Simulation summary

Within PET-MAD-S 1.6 (machine-learned potential), Sc2SeSF2 (space group P2_1/m, no. 11) ((2,2) superlattice) is found to have an isotropic shear modulus μ (Hill approximation) of 51.69 GPa, an E_Hill of 133.9 GPa, a ν_VRH of 0.295, a polycrystalline longitudinal sound velocity of 6.250 km/s, a transverse elastic wave velocity in the polycrystal of 3.368 km/s and a Debye temperature from elastic constants of 458.9 K. Within PET-OMat-S (machine-learned potential), Y2Co3Ru3Ni4 (space group P6/mmm, no. 191) ((2,2) superlattice) is found to have an average volume per atom of 14.7 Å³/atom.